Calculations on a nickel atom occupying an aluminum lattice site (NiAl) in rhombohedral LaAlO3 (total magnetic moment 0 μB for q = +1 and 1 μB for q = 0) with HISS yield a mass-weighted atomic displacement between the relaxed +1 and 0 charge states of 2.10 amu^½ Å and a ΔR_max between charge states +1 and 0 of 0.16 angstrom. With HSE06 hybrid DFT, we obtain for the sulfur–vacancy complex (SO–VO) in m-HfO2 (first O site 3-coordinate by Hf, mean 2.08 Å, second O site 3-coordinate by Hf, mean 2.08 Å, spin-only moments 0 μB (charge 0) and 1 μB (charge -1), charge 0 in a higher-lying local minimum) (remark: one charge is never the lowest (negative U)) a mass-weighted atomic displacement between the relaxed 0 and -1 charge states of 2.85 amu^½ Å and a ΔR_max between charge states 0 and -1 of 0.16 angstrom. Calculations on the beryllium–vacancy complex (BeGa–VAs) in GaAs (total magnetic moment 1 μB for q = -1 and 0 μB for q = -2) with HSE06 hybrid DFT (remark: one charge is never the lowest (negative U); the pair isn't bound at some charges) yield a mass-weighted atomic displacement between the relaxed -1 and -2 charge states of 8.26 amu^½ Å and a ΔR_max between charge states -1 and -2 of 0.71 angstrom. Calculations on a tantalum atom occupying a hafnium lattice site (TaHf) in ordered Hf0.5Zr0.5O2 (Pc) (total magnetic moment 0 μB for q = +1 and 1 μB for q = 0) with HSE06 hybrid DFT yield a mass-weighted atomic displacement between the relaxed +1 and 0 charge states of 1.55 amu^½ Å and a ΔR_max between charge states +1 and 0 of 0.11 angstrom. With HSE06 hybrid DFT, we obtain for Ga on Si's site next to interstitial Fe in diamond cubic Si (Fd-3m) (net spin 4 μB at charge +1 and 3 μB at charge 0) a mass-weighted atomic displacement between the relaxed +1 and 0 charge states of 1.33 amu^½ Å and a ΔR_max between charge states +1 and 0 of 0.14 angstrom. With DD-r2SCAN, we obtain for a gallium atom occupying a magnesium lattice site (GaMg) in MgO (total magnetic moment 0 μB for q = +1 and 1 μB for q = 0) (remark: one charge is never the lowest (negative U)) a mass-weighted atomic displacement between the relaxed +1 and 0 charge states of 1.68 amu^½ Å and a ΔR_max between charge states +1 and 0 of 0.17 angstrom. With r2SCAN meta-GGA, we obtain for Na on Zn's site next to a vacancy of O in wurtzite ZnO (P63mc) (net spin 0 μB at charge +1 and 1 μB at charge 0) (remark: one charge is never the lowest (negative U); one charge would lose its carrier to a band) a mass-weighted atomic displacement between the relaxed +1 and 0 charge states of 6.70 amu^½ Å and a ΔR_max between charge states +1 and 0 of 0.46 angstrom. Calculations on a gold atom occupying a zinc lattice site (AuZn) in ZnSe (total magnetic moment 1 μB for q = 0 and 0 μB for q = -1) with HSE06 hybrid DFT yield a mass-weighted atomic displacement between the relaxed 0 and -1 charge states of 3.51 amu^½ Å and a ΔR_max between charge states 0 and -1 of 0.12 angstrom. With HSE06 hybrid DFT, we obtain for Mg on Si's site next to Ti on Si's site in 4H-SiC (P63mc) (on the hexagonal site of Si and the quasi-cubic site of Si, net spin 3 μB at charge +1 and 2 μB at charge 0) (remark: the spin is unsure; the pair isn't bound at some charges) a mass-weighted atomic displacement between the relaxed +1 and 0 charge states of 0.77 amu^½ Å and a ΔR_max between charge states +1 and 0 of 0.08 angstrom. Calculations on an arsenic atom occupying an oxygen lattice site (AsO) in α-Al2O3 (R-3c) (total magnetic moment 1 μB for q = +2 and 0 μB for q = +1) with HSE06 hybrid DFT (remark: one charge is never the lowest (negative U)) yield a mass-weighted atomic displacement between the relaxed +2 and +1 charge states of 2.32 amu^½ Å and a ΔR_max between charge states +2 and +1 of 0.18 angstrom. Calculations on the zirconium self-interstitial (Zr_{i}) in monoclinic ZrO2 (total magnetic moment 1 μB for q = +3 and 0 μB for q = +2) with HISS yield a mass-weighted atomic displacement between the relaxed +3 and +2 charge states of 2.15 amu^½ Å and a ΔR_max between charge states +3 and +2 of 0.15 angstrom. Calculations on a palladium atom occupying an aluminum lattice site (PdAl) in AlN (total magnetic moment 1 μB for q = -2 and 0 μB for q = -3) with DD-r2SCAN yield a mass-weighted atomic displacement between the relaxed -2 and -3 charge states of 4.45 amu^½ Å and a ΔR_max between charge states -2 and -3 of 0.38 angstrom. With HSE06 hybrid DFT, we obtain for a nitrogen-on-boron antisite (NB) in BN (F-43m) (total magnetic moment 1 μB for q = +1 and 0 μB for q = 0) a mass-weighted atomic displacement between the relaxed +1 and 0 charge states of 0.98 amu^½ Å and a ΔR_max between charge states +1 and 0 of 0.23 angstrom. With DD-r2SCAN, we obtain for a nickel atom occupying a titanium lattice site (NiTi) in rutile TiO2 (total magnetic moment 1 μB for q = +1 and 0 μB for q = 0) (remark: one charge is never the lowest (negative U); the spin is unsure; the same atoms are lower as another defect; depends on the cell's size) a mass-weighted atomic displacement between the relaxed +1 and 0 charge states of 3.26 amu^½ Å and a ΔR_max between charge states +1 and 0 of 0.28 angstrom. With HSE06 hybrid DFT, we obtain for N substituting for O near the a-HfO2/a-In3GaZn2O8 interface (6.4 Å deep in the a-In3GaZn2O8 layer measured from interface 1, bonded to 1 Ga, 2 In and 1 Zn) (remark: one site in one model; a metastable level; the glass itself may hold the carrier; includes a wider rearrangement of the stack; not converged with the cell's size; its depth differs with its charge; this method missed its lab check; includes rebonding) a ΔQ between the relaxed geometries of charge states +4 and +3 of 18.2 amu^½ Å. With HSE06 hybrid DFT, we obtain for Zn substituting for Hf near the a-HfO2/a-InGaZnO4 interface (interface 2, depth 5.5 Å into a-HfO2, 7 oxygen neighbors) (remark: one site in one model; involves a charge at which the stack's own anions bond to each other; this method missed its lab check; includes rebonding) a ΔQ between the relaxed geometries of charge states 0 and -2 of 18.1 amu^½ Å.